DFT results

* LaO$_8$V$_2$Y in I$\bar{4}$m2, no. 119: r2SCAN (remark: doubtful) directional harmonic mean hole mass ⟨1/m$_h$*⟩⁻¹ 4.186 mₑ
* AuBaCaSb in F$\bar{4}$3m, no. 216: WC directional harmonic mean hole mass ⟨1/m$_h$*⟩⁻¹ 0.215 mₑ, Hill shear modulus 14.37 GPa, Hill-averaged Young's modulus 38.79 GPa, second-order elastic constant C$_{11}$ 80.26 GPa, second-order elastic constant C$_{12}$ 24.33 GPa
* Al6As5N in P31m: r2SCAN directional harmonic mean hole mass ⟨1/m$_h$*⟩⁻¹ 0.340 mₑ, ω$_{max}$(Γ) of the simulation cell 587.2 cm^-1, AlN–AlAs mixing energy (P63mc endmembers as reference) 111.1 meV atom⁻¹
* NaMg4PAs2 in P4/mmm: mBJ (remark: doubtful) directional harmonic mean hole mass ⟨1/m$_h$*⟩⁻¹ 0.598 mₑ
* As$_2$GeS$_4$ in R$\bar{3}$m, no. 166: r²SCAN+rVV10 (remark: doubtful) directional harmonic mean hole mass ⟨1/m$_h$*⟩⁻¹ 0.502 mₑ
* GeO$_7$SiSnZr in P1, no. 1: r²SCAN+rVV10 (remark: doubtful) directional harmonic mean hole mass ⟨1/m$_h$*⟩⁻¹ 2.107 mₑ
* Mg$_4$O$_5$Zn in I4/m, no. 87: r2SCAN (remark: doubtful) directional harmonic mean hole mass ⟨1/m$_h$*⟩⁻¹ 2.272 mₑ
* Ge$_4$S$_4$SeTe in P1, no. 1: HSE06 (remark: doubtful: it relaxed to a cell whose proportions differ from the given one's by over 8%) directional harmonic mean hole mass ⟨1/m$_h$*⟩⁻¹ 1.621 mₑ, Hill shear modulus 5.01 GPa, Hill-averaged Young's modulus 12.35 GPa, ω$_{max}$(Γ) of the simulation cell 428.0 cm^-1, Poisson's ratio from the Hill-averaged bulk and shear moduli 0.233, longitudinal wave velocity of the polycrystalline aggregate 2.208 km/s